First-principles data

phonons alone in r2SCAN, at 300 K predicts that ScNbRu2 (Fm-3m) has a r2SCAN electron mean free path at 300 K, including any spin-orbit correction of 57.0 nm and a phonon contribution to the electrical resistivity at 300 K at the r2SCAN level, with any spin-orbit coupling (SOC) correction included of 8.65 micro-ohm cm.